O guest atoms at the symmetric (101̄1)[12̄10] tilt boundary of hcp Ru, boundary loaded with 1.52 solute atoms per nm² by RPBE (remark: the same calculation in r2SCAN missed its lab check) → strongest-binding-site segregation energy, relative to the most stable site in bulk Ru (negative if bound) -0.77 eV
I_Al in NiAl(100) (Al termination, depth 5.7 Å) by BEEF-vdW on rescaled rev-vdW-DF2 geometries (remark: the same calculation in rev-vdW-DF2 missed its lab check on pure metals; the clean slab may be magnetic) → energy to replace one aluminum atom with iodine, referred to gaseous HI less half a molecule of H₂ and to solid aluminum 4.81 eV
α-Al₂O₃ (No. 167), point defect Cr_Al, spin magnetic moments of 1 and 2 μB in charge states +2 and +1, respectively by hybrid DFT (HSE06) (remark: such values missed their lab check) → emission linewidth at 0 K for electron capture by the +2 charge state 0.75 eV
a single Ta adatom on Cu(110) by transition-state theory on PBEsol with r2SCAN+rVV10's prefactor (remark: the same calculation in r2SCAN+rVV10 missed its lab check on barriers; the adatom is metastable, as it's lower once it enters or rearranges the surface) → per-path rate constant for hopping in the direction with the second-lowest barrier at 25 °C 5.5e-29 s⁻¹, per-path rate constant for hopping in the direction with the second-lowest barrier at 100 °C 8.7e-21 s⁻¹, per-path rate constant for hopping in the direction with the second-lowest barrier at 250 °C 1.9e-11 s⁻¹, per-path rate constant for hopping in the direction with the second-lowest barrier at 400 °C 2.9e-06 s⁻¹
Rh(Me-amd)(CO) adsorbed on Al/Rh-terminated RhAl(110), Me-amd: N,N'-dimethylacetamidinate by rev-vdW-DF2 (remark: this method missed its lab check) → formation energy with Rh(s), CH₄(g), NH₃(g), H₂O(g) and H₂(g) as reference species 4.53 eV
gaseous AsO2F, name: fluorodioxoarsenic by binary-encounter-Bethe (BEB) theory on Hartree-Fock orbitals with an ωB97M-V threshold (remark: not checked against measurements) → total electron ionization cross section at 15 eV 0.131 Å², total electron ionization cross section at 20 eV 0.981 Å², total electron ionization cross section at 30 eV 2.89 Å², total electron ionization cross section at 50 eV 4.90 Å², total electron ionization cross section at 70 eV 5.69 Å², total electron ionization cross section at 100 eV 5.99 Å²
otherwise unpassivated Si(001)-(2×1), reaction PH2* → PH* + H* (decomposition of an adsorbed fragment; the group's H moves to a surface Si atom that is two bonds from its site, and its P atom bonds to a surface Si atom that is two bonds from its site) at the two atoms of one dimer (Ge-PH2 and Ge-H), 2.36 nm² supercell by transition-state theory on RPBE//r2SCAN+rVV10 (remark: r2SCAN+rVV10 missed its lab check on barriers; a bare dimer is flat rather than buckled in some state) → lg(k/s⁻¹) at 400 °C 5.5, lg(k/s⁻¹) at 600 °C 7.1, lg(k/s⁻¹) at 800 °C 8.2, lg(k/s⁻¹) at 1000 °C 8.9
the reaction Ti(CH3CH(CH3)O)4(g) + 4 SiHCl3(g) → TiSi2(s) + 2 SiCl4(g) + 4 CH3C(CH3)O(g) + 2 H2(g) + 4 HCl(g) by rev-vdW-DF2 (remark: this method missed its lab check, putting depositions too far uphill) → electronic reaction energy ΔEr 8.51 eV, reaction free energy at 200 °C with each gas at 1 bar 2.98 eV, reaction free energy at 300 °C with each gas at 1 bar 1.99 eV, reaction free energy at 400 °C with each gas at 1 bar 1.00 eV
alpha-quartz SiO2 (P3221), C on Si's site next to S on O's site, charge 0, atom: Si with 3 O at 1.61 to 1.62 Å and 1 S at 2.09 Å, 2.1 Å from the defect by DFT (r2SCAN) → QTAIM atomic charge of Si in the ground state 3.11 e, Bader charge difference Δq of Si (defective minus pristine crystal) -0.12 e
Rh₂Si(110) slab (No. 62), outer planes as cut: Rh/Rh/Si/Si at depths of 0.0/0.4/0.6/0.8 Å, axes: 5.5 × 3.9 × 7.4 Å by optB88-vdW//rev-vdW-DF2 (remark: not checked against measurements) → E_vac − EF 4.9 eV
Σ51 (117)[1-10] symmetric tilt grain boundary in bcc W by r2SCAN + Landauer transport (remark: this method missed its lab check; may not be converged) → areal resistance 1.09 fΩ m², mean probability of electron backscattering at the interface 48.8 %, Landauer–Büttiker conductance per unit area 0.4496 ×10¹⁵ S/m²
a-InGaZnO₄ (cooling rate 3 K/ps), In atom (bonded to 6 O; 3.51 Å from the defect) at an O vacancy holding two H (charge 0; as two H on metals; the missing O was bonded to 2 In and 1 Ga; nearest metals Ga at 1.9 Å, In at 2.0 Å, In at 2.5 Å, Zn at 3.1 Å and Ga at 3.4 Å) by DFT (r2SCAN) (remark: such values missed their lab check, which had only other elements; a learned potential made the glass) → ¹¹⁵In nuclear quadrupole coupling constant (C_Q) 195 MHz, quadrupole asymmetry parameter η 0.60
neutral complex [SnCl₂(OH)₂(H₂O)₂] in water, singlet with an octahedral ligand arrangement by ωB97M-V/SMD//B3LYP-D4 with no outer waters → minimum Sn–Cl Wiberg bond order 0.67, WBI_max(Sn–Cl) 0.68, smallest WBI between Sn and coordinated OH⁻ 0.60, largest Sn–hydroxide Wiberg bond order 0.62, smallest Wiberg bond order among the Sn–OH2 bonds 0.27, largest Wiberg index between tin and any aqua ligand 0.28
F occupying the oxygen site in amorphous 1:1:2 In-Ga-Zn oxide, O site, d(O–Zn) = 1.88, 1.88 Å and d(O–In) = 2.08 Å in the pristine structure, EF = E_CBM, chemical potentials from ½F₂ and ½O₂ by DFT (r2SCAN) (remark: a learned potential made the glass; not checked against measurements; one site in one model; may include the glass's own relaxation) → formation energy in charge state +1 -1.35 eV
Y + Ba system (two neutral atoms in free space), lowest state identified, atoms colliding head-on, vs. initial relative kinetic energy by scalar-relativistic MP2 (remark: not checked against measurements; less sure, as one determinant describes the pair poorly) → internuclear separation at closest approach for E = 3 eV 2.249 angstrom
β-Si₃N₄(0001) slab terminated by 6.0 NH₂ and 6.0 NH per square nanometer of surface, Cl atom (in AlCl2; bonded to Al; accepting an H bond from N; one of 2 alike) of the adsorbed product of the step N-H* + AlCl3 → N-AlCl2* + HCl, coverage = 0.67/nm2 by HSE06 ΔSCF on r2SCAN+rVV10 geometries (remark: not checked against measurements; the product may have lower forms) → Cl 2p3/2 core-electron binding energy shift (ΔCEBE) relative to Cl bound to Al in an isolated AlCl₃ molecule -3.78 eV
a-Si:H supercell of composition H₁₂Si₁₀₈ (hydrogen atomic fraction 10%), reaction Si-Si + HF → Si-F + H-Si of one molecule with one Si-Si bond, one bond picked for low ETS, r = 2.45 Å, attacked Si coordination: 4 Si, leaving Si coordination: 4 Si at 102°/114°/118° to the bond by r2SCAN+rVV10 (remark: barely checked against measurements; a learned potential made the glass; other bonds change too; probably about 0.2 eV too low, to judge by coupled cluster on molecules; the highest of 4 saddles; a higher saddle may lie on the way) → barrier height from the molecule's lowest-energy configuration adjacent to the bond 0.82 eV
SiCl₄ on fluorinated m-ZrO₂(1̄11), surface F density 18.0 × 10¹⁴ cm⁻², not dissociated, surface concentration 0.75E14 cm-2 by RPA+rSE@PBEsol//r2SCAN+rVV10 (remark: not checked against measurements; the surface is metastable, as it has a lower form) → adsorption energy E_ads (negative = exothermic) -0.43 eV
gas-phase ion-pair formation e⁻ + GaMe(O2CH) → GaMe⁺ + O2CH⁻ + e⁻ by CCSD(T)//ωB97X-D3(BJ) (remark: not checked against measurements) → thermochemical onset at 0 K 7.57 eV
Si, (N_Si + Sn_Si) complex, charge 0, C3v symmetry, atom: the defect's N, with 3 Si as neighbours by DFT (r2SCAN) → on-site force constant along the stiffest axis (all other atoms fixed) 15.8 eV/Å², on-site force constant along the intermediate principal axis (all other atoms fixed) 15.5 eV/Å², smallest eigenvalue of the on-site force-constant matrix with all other atoms held fixed 3.34 eV/Å²
interstitial F at the Σ5 (310)[001] symmetric tilt grain boundary in fluorite CoSi₂, preferred segregation site, areal solute density 1/0.89 nm⁻² by DFT (r2SCAN) → nearest Si neighbor distance of the F solute 1.80 angstrom, Bader charge on the F solute atom -0.99 e, Voronoi polyhedral volume of the F solute atom 14.2 Å3
gas-phase dissociative electron attachment e⁻ + Nb(O)Me3 → NbMe3 + O⁻ by B2GP-PLYP-D3(BJ)//ωB97X-D3(BJ) (remark: not checked against measurements) → thermochemical onset at 0 K 6.92 eV
MgO (Fm-3m), vacancy of Mg next to a vacancy of Mg, in its lowest form at each charge by HSEsol (remark: the pair may not be bound; not checked against measurements) → relaxation volume (charge state -3, electron reservoir at the VBM) 10.2 Å3, relaxation volume of the defect with charge -3, electron chemical potential at the CBM -20.3 Å3
gas-phase reaction TiMe(OMe)3 → TiMe(OMe)2 + OMe by a collision-limit estimate on ωB97M(2)//PBE0-D3(BJ) (remark: not checked against measurements) → log10 k∞ (s⁻¹), upper bound, 200 °C -26.8, log10 k∞ (s⁻¹), upper bound, 300 °C -18.6, log10 k∞ (s⁻¹), upper bound, 400 °C -12.8